DFT results

Calculations on a neutral vacancy on the Zn sublattice (V_Zn) (site 2 of 4) in trigonal Zn4Hg2S5Se (P3m1) (36-atom cell, from the pure elements) with MACE-MPA-0+D3(BJ) (machine-learned potential) yield a formation enthalpy of 3.03 eV.
Calculations on neutral antisite Al on the Ga sublattice (Al_Ga) (site 2 of 3) in monoclinic Al2Ga3InSb6 (C2) (36-atom cell, from the pure elements) with DFT (r2SCAN) yield a formation enthalpy of -0.09 eV.
With AM05, we obtain for a neutral interstitial Ar atom (Ar_i) in tetragonal ZrRb2Br6 (I4/m) (36-atom cell, from the pure elements) (remark: doubtful: it includes the strain energy of another functional's geometry) a formation enthalpy of 0.99 eV.
Calculations on a neutral vacancy on the W sublattice (v_W) (14-fold site) in tetragonal W3VTa2 (P4/mmm) (24-atom cell, from the pure elements) with DFT-PBEsol (remark: doubtful) yield a formation enthalpy of 3.55 eV.